Simulation summary

According to PBEsol+D3(BJ), an ultrathin sheet of MgTe (R-3m) (4 layers) has an electron affinity (EA) of 3.4 eV.
According to HSE06, MgZn2Te3 (0 1 0) (Cc) (6.6 Å film) has an electron affinity (EA) of 3.1 eV.